Si(100)-(2×1) with the dangling bond of every dimer atom saturated by one H, surface Si atom (bonded to 3 Si, and to V of the adsorbate; 0.1 Å above the adsorbate-free surface's top heavy atom) beside the adsorbed product of the step Si-H* + V(NMe2)4 → Si-V(NMe2)3* + HNMe2, areal coverage of 0.85 per square nanometer by PBEsol ΔSCF on r²SCAN+rVV10 geometries (remark: its lab check passed, but had no case like this; the product may have lower forms) -> Si 2p3/2 BE (vs. E_vac of the adsorbate-free surface, one-point calibration to experiment) 103.66 eV, Si 2p3/2 CLS relative to the substrate component -0.33 eV
pristine β-Si3N4(0001), Si atom (in H6NSi3; bonded to 2 H and N, and to N of the surface; Si-N 1.72 Å, Si-surface N 1.69 Å) of reacted trisilylamine (split into H6NSi3 (on N and Si) and 3 × H (on Si)), areal coverage of 0.67 per square nanometer by HSE06 ΔSCF on r²SCAN+rVV10 geometries (remark: its lab check passed, but had no case like this; the surface is metastable, as it has a lower form; other products may be lower) -> Si 2p3/2 BE (vs. E_vac of the adsorbate-free surface, one-point calibration to experiment) 108.03 eV, Si 2p3/2 CLS relative to the substrate component 1.22 eV
clean m-HfO2(-111), Si atom (in Br3Si; bonded to 3 Br, and to O of the surface) of reacted SiBr4 (split into Br3Si (on Hf and O) and Br (on Hf)), areal coverage of 0.76 per square nanometer by HSE06 ΔSCF on r²SCAN+rVV10 geometries (remark: its lab check passed, but had no case like this; other products may be lower) -> Si 2p3/2 BE (vs. E_vac of the adsorbate-free surface, one-point calibration to experiment) 108.81 eV
bare Si0.5Ge0.5(100), with buckled dimers (p(2×2)), surface Si atom (bonded to 3 Ge, and to F of the adsorbate; 0.4 Å below the adsorbate-free surface's top heavy atom) beside reacted F2 (split into 2 × F (on Si)), coverage 0.82 per nm² by HSE06 ΔSCF on r²SCAN+rVV10 geometries (remark: one random arrangement of the alloy; other products may be lower) -> Si 2p3/2 BE (vs. E_vac of the adsorbate-free surface, one-point calibration to experiment) 105.06 eV, Si 2p3/2 CLS relative to the substrate component 0.83 eV